| compound | symmetry | case | theory | remark | formation energy with Fermi level at valence band top (charge 0) [eV] | formation energy with Fermi level at valence band top (charge -1) [eV] |
|---|---|---|---|---|---|---|
| orthorhombic zinc silicon nitride | - | Li substituting for Zn, at the chemical potential limit most favorable to the defect | r²SCAN with HSE06 band edges | further charges may be stable | 2.30 | 3.10 |
| BeZnGe2As4 | I-4 | Li on Be's site, in the growth that favours it most | r²SCAN with HSE06 band edges | - | 0.90 | 0.92 |